Computed values

HSE06+BSE run on Ba2MgS2Br2 [#139], biaxial ε∥ = +1%, (100) plane finished: binding energy Eb of the lowest-energy direct exciton = 0.506 eV, refractive index at 589 nm including excitonic effects = 2.175
HSE06+BSE run on vacancy-ordered double perovskite Cs2HfBr6 [Fm-3m], started as Fm-3m finished: binding energy Eb of the lowest-energy direct exciton = 1.425 eV, lowest bright exciton energy = 3.404 eV, refractive index at 589 nm including excitonic effects = 2.049
HSE06+BSE run on LiN3 (lithium nitride) [#140] finished: binding energy Eb of the lowest-energy direct exciton = 1.560 eV, refractive index at 589 nm including excitonic effects = 1.976
HSE06+BSE run on ScTaO4 (scandium tantalum oxide) [#13], at the lattice parameters of ScBiO4 finished: binding energy Eb of the lowest-energy direct exciton = 0.596 eV, lowest bright exciton energy = 4.967 eV, refractive index at 589 nm including excitonic effects = 2.268
HSE06+BSE run on HfZr2TiO8 (hafnium zirconium titanium oxide) [#35] finished: binding energy Eb of the lowest-energy direct exciton = 0.703 eV, refractive index at 589 nm including excitonic effects = 2.279
HSE06+BSE run on zircon (ZrSiO4), +4.5% equibiaxial strain in (110), other strain components zero finished: binding energy Eb of the lowest-energy direct exciton = 0.852 eV, lowest bright exciton energy = 5.238 eV, refractive index at 589 nm including excitonic effects = 2.074; vs observed: unstrained ZrSiO4 (zircon, I41/amd): refractive index = 1.96 (at 589 nm, average over directions)
HSE06+BSE run on zircon-type LuVO4 (remark: doubtful) finished: binding energy Eb of the lowest-energy direct exciton = 1.288 eV, lowest bright exciton energy = 3.751 eV, refractive index at 589 nm including excitonic effects = 2.157
HSE06+BSE run on CsBeBrCl2 [#9], uniaxially strained by +2.4% along [100] finished: binding energy Eb of the lowest-energy direct exciton = 0.906 eV, lowest bright exciton energy = 5.516 eV, refractive index at 589 nm including excitonic effects = 1.763
HSE06+BSE run on YHf2NbO8 (yttrium hafnium niobium oxide) [#82] finished: binding energy Eb of the lowest-energy direct exciton = 0.692 eV, lowest bright exciton energy = 4.417 eV, refractive index at 589 nm including excitonic effects = 2.253
G0W0+BSE run on rutile-type ZrO2 finished: binding energy Eb of the lowest-energy direct exciton = 0.478 eV, refractive index at 589 nm including excitonic effects = 2.166; vs observed: ZrO2 (phase not stated): refractive index = 2.2 (average index)
HSE06+BSE run on Rb2SiGeH6 [Pm] finished: binding energy Eb of the lowest-energy direct exciton = 0.711 eV, lowest bright exciton energy = 2.598 eV
HSE06+BSE run on KScSe2 (potassium scandium selenide) [#160] finished: binding energy Eb of the lowest-energy direct exciton = 0.439 eV, lowest bright exciton energy = 2.575 eV